Ba4Bi3O12Sr (space group Im-3m) / DFT (r2SCAN) / volume 17 Å³/atom
CaCu2Ga4Y (space group Amm2) / DFT (r2SCAN) / elastic constant (C44) 44.5 GPa / elastic constant (C55) 46.6 GPa / elastic constant (C66) 80.7 GPa